Simulation summary

Formula & Space group & Method & Remark & Result \\
\hline
Ta3Al & Cmcm & r²SCAN & - & elongation ratio of the Wulff shape 1.07; equilibrium crystal shape (ECS) flatness 1.01; surface area fraction of the dominant form on the equilibrium crystal shape 30 %; Wulff-shape surface energy Σγ_hkl A$_{hkl}$/ΣA_hkl 2.51 J/m^2; energy of formation for a particle 5 nanometres in size 0.151 eV atom⁻¹; ECS sphericity 0.95 \\
Cu$_3$O$_2$ & R$\bar{3}$m & r²SCAN & with most of the surface rearranged & elongation ratio of the Wulff shape 1; equilibrium crystal shape (ECS) flatness 1; surface area fraction of the dominant form on the equilibrium crystal shape 64 %; Wulff-shape surface energy Σγ_hkl A$_{hkl}$/ΣA_hkl 0.325 J/m^2; energy of formation for a particle 5 nanometres in size -0.452 eV atom⁻¹; ECS sphericity 0.85 \\
MgIn$_2$SnAs$_4$ & I$\bar{4}$2m & r²SCAN+rVV10 & - & elongation ratio of the Wulff shape 1; equilibrium crystal shape (ECS) flatness 1.005; surface area fraction of the dominant form on the equilibrium crystal shape 50 %; Wulff-shape surface energy Σγ_hkl A$_{hkl}$/ΣA_hkl 0.76 J/m^2; energy of formation for a particle 5 nanometres in size -0.212 eV atom⁻¹; ECS sphericity 0.94 \\
CuV5O12 & C2 & r²SCAN & - & elongation ratio of the Wulff shape 1.765; equilibrium crystal shape (ECS) flatness 1.01; surface area fraction of the dominant form on the equilibrium crystal shape 62 %; Wulff-shape surface energy Σγ_hkl A$_{hkl}$/ΣA_hkl 0.55 J/m^2; energy of formation for a particle 5 nanometres in size -2.303 eV atom⁻¹; ECS sphericity 0.86 \\
hexagonal InGaO$_3$ & - & r²SCAN & - & elongation ratio of the Wulff shape 1.32; equilibrium crystal shape (ECS) flatness 1; surface area fraction of the dominant form on the equilibrium crystal shape 51 %; Wulff-shape surface energy Σγ_hkl A$_{hkl}$/ΣA_hkl 1.318 J/m^2; energy of formation for a particle 5 nanometres in size -1.848 eV atom⁻¹; ECS sphericity 0.93 \\
CoOs$_7$ & P$\bar{6}$m2 & r²SCAN & - & elongation ratio of the Wulff shape 1; equilibrium crystal shape (ECS) flatness 1.08; Wulff-shape surface energy Σγ_hkl A$_{hkl}$/ΣA_hkl 3.47 J/m^2; energy of formation for a particle 5 nanometres in size 0.452 eV atom⁻¹; ECS sphericity 0.96; {0001} Wulff area fraction 16.7 % \\
Bi$_6$PuO$_{12}$ & R$\bar{3}$ & r²SCAN & - & elongation ratio of the Wulff shape 2.09; equilibrium crystal shape (ECS) flatness 1; surface area fraction of the dominant form on the equilibrium crystal shape 74 %; Wulff-shape surface energy Σγ_hkl A$_{hkl}$/ΣA_hkl 0.346 J/m^2; energy of formation for a particle 5 nanometres in size -1.521 eV atom⁻¹; ECS sphericity 0.85 \\
Ca$_6$Zn$_2$O & P2$_1$/c & r²SCAN+rVV10 & - & elongation ratio of the Wulff shape 1.02; equilibrium crystal shape (ECS) flatness 1.06; surface area fraction of the dominant form on the equilibrium crystal shape 13 %; Wulff-shape surface energy Σγ_hkl A$_{hkl}$/ΣA_hkl 0.706 J/m^2; energy of formation for a particle 5 nanometres in size -0.622 eV atom⁻¹; ECS sphericity 0.96 \\
L12 Ni$_3$Ge & - & r²SCAN & - & elongation ratio of the Wulff shape 1; equilibrium crystal shape (ECS) flatness 1; Wulff-shape surface energy Σγ_hkl A$_{hkl}$/ΣA_hkl 1.937 J/m^2; energy of formation for a particle 5 nanometres in size -0.072 eV atom⁻¹; ECS sphericity 0.93 \\
BiGa$_2$S$_4$ & P4/nnc & r²SCAN & - & elongation ratio of the Wulff shape 1.9; equilibrium crystal shape (ECS) flatness 1; surface area fraction of the dominant form on the equilibrium crystal shape 42 %; Wulff-shape surface energy Σγ_hkl A$_{hkl}$/ΣA_hkl 0.33 J/m^2; energy of formation for a particle 5 nanometres in size -0.645 eV atom⁻¹; ECS sphericity 0.86 \\
Pd2S3 & Pmmn & r²SCAN+rVV10 & - & elongation ratio of the Wulff shape 1.36; equilibrium crystal shape (ECS) flatness 5.52; surface area fraction of the dominant form on the equilibrium crystal shape 76 %; Wulff-shape surface energy Σγ_hkl A$_{hkl}$/ΣA_hkl 0.32 J/m^2; energy of formation for a particle 5 nanometres in size -0.217 eV atom⁻¹ \\
Si2Se & Cmcm & r²SCAN+rVV10 & - & elongation ratio of the Wulff shape 1.2; equilibrium crystal shape (ECS) flatness 5.18; surface area fraction of the dominant form on the equilibrium crystal shape 76 %; Wulff-shape surface energy Σγ_hkl A$_{hkl}$/ΣA_hkl 0.343 J/m^2; energy of formation for a particle 5 nanometres in size -0.097 eV atom⁻¹; ECS sphericity 0.57 \\
Gd$_3$AlO & Pm$\bar{3}$m & r²SCAN & - & elongation ratio of the Wulff shape 1; equilibrium crystal shape (ECS) flatness 1; surface area fraction of the dominant form on the equilibrium crystal shape 40 %; Wulff-shape surface energy Σγ_hkl A$_{hkl}$/ΣA_hkl 1.119 J/m^2; energy of formation for a particle 5 nanometres in size -1.235 eV atom⁻¹; ECS sphericity 0.95 \\
In$_3$Te$_2$ & R$\bar{3}$m & r²SCAN+rVV10 & - & elongation ratio of the Wulff shape 1; equilibrium crystal shape (ECS) flatness 1.098; surface area fraction of the dominant form on the equilibrium crystal shape 49 %; Wulff-shape surface energy Σγ_hkl A$_{hkl}$/ΣA_hkl 0.39 J/m^2; energy of formation for a particle 5 nanometres in size -0.242 eV atom⁻¹; ECS sphericity 0.93 \\
C54 TiGe$_2$ & - & r²SCAN & - & elongation ratio of the Wulff shape 1.19; equilibrium crystal shape (ECS) flatness 1.05; surface area fraction of the dominant form on the equilibrium crystal shape 52.5 %; Wulff-shape surface energy Σγ_hkl A$_{hkl}$/ΣA_hkl 1.34 J/m^2; energy of formation for a particle 5 nanometres in size -0.226 eV atom⁻¹; ECS sphericity 0.95 \\
ilmenite CdSnO$_3$ & - & r²SCAN & - & elongation ratio of the Wulff shape 1; equilibrium crystal shape (ECS) flatness 1.82; surface area fraction of the dominant form on the equilibrium crystal shape 24 %; Wulff-shape surface energy Σγ_hkl A$_{hkl}$/ΣA_hkl 1.06 J/m^2; energy of formation for a particle 5 nanometres in size -1.529 eV atom⁻¹; ECS sphericity 0.895 \\